When the (111) surface of Cu3GeO4 (C2/m) is calculated with r²SCAN, the surface energy is 0.9 J/m2.
When CsLiMgH4 (P63) is calculated with r²SCAN, the ρ<sub>calc</sub> is 2.13 g cm⁻³, the formation energy ΔE<sub>cp</sub> relative to the most competing phases is 46 meV atom⁻¹ and the cohesive energy E<sub>c</sub> is 2.23 eV per atom.
We ran r²SCAN+rVV10 on tetragonal Cd<sub>2</sub>MgAs<sub>2</sub> (P4<sub>2</sub>/nmc) (remark: the crystal is unstable) and found that its negative of the reaction energy for O<sub>2</sub> uptake is 10.01 eV per molecule.
We ran r²SCAN on triclinic Al<sub>17</sub>O<sub>21</sub>N<sub>3</sub> (P1) and found that its ρ<sub>calc</sub> is 3.70 g cm⁻³, its formation energy ΔE<sub>cp</sub> relative to the most competing phases is 52 meV atom⁻¹ and its cohesive energy E<sub>c</sub> is 6.31 eV per atom.